Simulation summary

Task: estimate the DFT-r2SCAN result for diffusion of the pair of substitutional Zn and a vacancy on Ni sites along the Σ3 (112)[1-10] symmetric tilt grain boundary in CsCl-type NiAl (remark: not checked against measurements).
Answer: point-defect segregation energy from bulk NiAl (negative if exothermic) -0.43 eV